crystal; space group; method; remark; result
C12H8Br2FeN4; Pnnm; r²SCAN+rVV10; has imaginary modes; phonon cut-off frequency ν_max 3225 cm⁻¹
Sr4SiP4; P4_2/nmc; r²SCAN+rVV10; -; "phonon cut-off frequency ν_max 445 cm⁻¹; maximum longitudinal phonon frequency at the Gamma point 445 cm⁻¹; average phonon wavenumber 188 cm⁻¹; Debye characteristic temperature from the first moment of the phonon spectrum 361 K; largest phonon band gap 75 cm⁻¹; zero-point energy correction 35.0 meV/atom"
olivine-type magnesium thioaluminate; -; r2SCAN; -; "phonon cut-off frequency ν_max 540 cm⁻¹; maximum longitudinal phonon frequency at the Gamma point 540 cm⁻¹; average phonon wavenumber 269 cm⁻¹; Debye characteristic temperature from the first moment of the phonon spectrum 516 K; largest phonon band gap 0 cm⁻¹; zero-point energy correction 50.0 meV/atom"
barium strontium ruthenium oxide Ba3SrRu2O9; C2/c; r2SCAN; -; "phonon cut-off frequency ν_max 778 cm⁻¹; average phonon wavenumber 289 cm⁻¹; Debye characteristic temperature from the first moment of the phonon spectrum 554 K; largest phonon band gap 72 cm⁻¹; zero-point energy correction 53.7 meV/atom; constant-volume specific heat capacity at 298 K 0.364 J g⁻¹ K⁻¹"
melilite-type Eu2MnSi2O7; -; r²SCAN+U; may be too low, without LO-TO splitting; phonon cut-off frequency ν_max 1035 cm⁻¹
BaAgB9O15; R3c; r2SCAN; -; "phonon cut-off frequency ν_max 1528 cm⁻¹; average phonon wavenumber 654 cm⁻¹; Debye characteristic temperature from the first moment of the phonon spectrum 1254 K; largest phonon band gap 147 cm⁻¹; zero-point energy correction 121.6 meV/atom; constant-volume specific heat capacity at 298 K 0.583 J g⁻¹ K⁻¹"
BiZnO3; R3; r2SCAN; -; "phonon cut-off frequency ν_max 591 cm⁻¹; maximum longitudinal phonon frequency at the Gamma point 587 cm⁻¹; average phonon wavenumber 274 cm⁻¹; Debye characteristic temperature from the first moment of the phonon spectrum 526 K; largest phonon band gap 14 cm⁻¹; zero-point energy correction 51.0 meV/atom"
Y-Zn compound Y6Zn23; Fm-3m; r2SCAN; -; "phonon cut-off frequency ν_max 230 cm⁻¹; average phonon wavenumber 137 cm⁻¹; Debye characteristic temperature from the first moment of the phonon spectrum 264 K; largest phonon band gap 0 cm⁻¹; zero-point energy correction 25.6 meV/atom; constant-volume specific heat capacity at 298 K 0.341 J g⁻¹ K⁻¹"
Sr2YAg5S6; C2/m; r2SCAN; -; "phonon cut-off frequency ν_max 341 cm⁻¹; maximum longitudinal phonon frequency at the Gamma point 341 cm⁻¹; average phonon wavenumber 146 cm⁻¹; Debye characteristic temperature from the first moment of the phonon spectrum 279 K; largest phonon band gap 16 cm⁻¹; zero-point energy correction 27.1 meV/atom"
SnGe2O6; C2/c; r2SCAN; -; "phonon cut-off frequency ν_max 1005 cm⁻¹; maximum longitudinal phonon frequency at the Gamma point 1005 cm⁻¹; average phonon wavenumber 411 cm⁻¹; Debye characteristic temperature from the first moment of the phonon spectrum 788 K; largest phonon band gap 73 cm⁻¹; zero-point energy correction 76.4 meV/atom"
copper scandium telluride CuSc5Te8; F-43m; r²SCAN+rVV10; -; "phonon cut-off frequency ν_max 262 cm⁻¹; maximum longitudinal phonon frequency at the Gamma point 262 cm⁻¹; average phonon wavenumber 133 cm⁻¹; Debye characteristic temperature from the first moment of the phonon spectrum 255 K; largest phonon band gap 13 cm⁻¹; zero-point energy correction 24.7 meV/atom"
Na2Cu(OH)4; Pna21; r2SCAN; -; "phonon cut-off frequency ν_max 3786 cm⁻¹; maximum longitudinal phonon frequency at the Gamma point 3786 cm⁻¹; average phonon wavenumber 793 cm⁻¹; Debye characteristic temperature from the first moment of the phonon spectrum 1520 K; largest phonon band gap 2572 cm⁻¹; zero-point energy correction 147.4 meV/atom"
SrCuInSe3; P21/m; r²SCAN+rVV10; -; "phonon cut-off frequency ν_max 216 cm⁻¹; maximum longitudinal phonon frequency at the Gamma point 216 cm⁻¹; average phonon wavenumber 124 cm⁻¹; Debye characteristic temperature from the first moment of the phonon spectrum 237 K; largest phonon band gap 0 cm⁻¹; zero-point energy correction 23.0 meV/atom"
SrFe2O(BO3)2; R32; r²SCAN+U; -; "phonon cut-off frequency ν_max 1357 cm⁻¹; maximum longitudinal phonon frequency at the Gamma point 1356 cm⁻¹"
rubidium uranium oxide RbUO3; Pm-3m; r²SCAN+U; -; "phonon cut-off frequency ν_max 790 cm⁻¹; maximum longitudinal phonon frequency at the Gamma point 676 cm⁻¹; average phonon wavenumber 243 cm⁻¹; Debye characteristic temperature from the first moment of the phonon spectrum 466 K; largest phonon band gap 276 cm⁻¹; zero-point energy correction 45.2 meV/atom"
Sc3O2F5; Pnma; r2SCAN; -; "phonon cut-off frequency ν_max 699 cm⁻¹; maximum longitudinal phonon frequency at the Gamma point 699 cm⁻¹; average phonon wavenumber 334 cm⁻¹; Debye characteristic temperature from the first moment of the phonon spectrum 640 K; largest phonon band gap 10 cm⁻¹; zero-point energy correction 62.1 meV/atom"